First-principles data

- (100) silicon with a 2×1 dimer reconstruction and every dimer atom singly F-terminated, etch step (*Si)2(*SiF)SiF + H2O(g) → (*Si)2(*SiF)Si(OH) + HF(g) (H2O replacing F), periodic slab with a lateral area of 1.18 nm²: r2SCAN+rVV10 (remark: its k-points omit Γ, so the gap may be too wide) vacuum-aligned lowest unoccupied level of the product slab, free of gaseous products -4.98 eV
- amorphous SiO2 with a surface OH density of 4.1 nm⁻², etch step (*O)SiF3 + H2(g) → *OH + SiHF3(g) (H2 breaking the last Si-O back bond; once the site has reacted with 2 HF), surface Si with pre-reaction bonds to F of 1.56, 1.57 and 1.57 Å and to O of 1.60 Å, of which the 1.60 Å one breaks, lateral cell area 1.45 nm²: HSE06-D3(BJ)//r2SCAN+rVV10 (remark: one patch of a glass that a learned potential made; one site of one small amorphous model; the surface is metastable, as it has a lower form) vacuum-aligned lowest unoccupied level of the product slab, free of gaseous products -1.56 eV